| Crystal | Symmetry | Case | Theory | Remark | Result |
|---|---|---|---|---|---|
| In3 Sb1 Te6 | P21/m | Sn_Sb defect, 1 out of 4 | HSE06+D3(BJ) | - | calculated HOMO-LUMO energy gap ΔEHL 0.000 eV |
| B2 Mn3(101) surface | P4/mbm | film thickness 6.4 Å | PBEsol | - | average distance from each atom to its closest neighbor 1.975 Å; slab thickness between the outermost nuclei 5.769 Å; minimum distance between any two atoms 1.783 Å |
| Hf2Au3 | P4/nmm | (100) surface, 8.8 Å film | HSE06 | - | workfunction 3.89 eV |
| VNiGe | Pnma | - | r2SCAN | - | mean atomic volume 12.8 Å³ per atom |
| L21 TiMn2Ge | - | - | r2SCAN | doubtful: it includes the strain energy of another functional's geometry | heat of formation -0.19 eV per atom |
| O2 Sc1(010) surface | C2/m | film thickness 6.7 Å | MACE-MPA-0 (machine-learned potential) | - | surface energy γ 1.18 J/m² |
| TaMoAs2 | P-3m1 | - | r2SCAN+SOC | - | mean atomic volume 16.7 Å³ per atom |
| Fe4 Mn2 Ni1(0001) surface | R-3m | film thickness 13.9 Å | PBEsol+DMFT | - | max. long-lived d moment (PM state) 1.530 Bohr magnetons; largest equal-time local magnetic moment of any d shell 2.283 Bohr magnetons; ratio of the quasiparticle effective mass to the band mass 2.477 |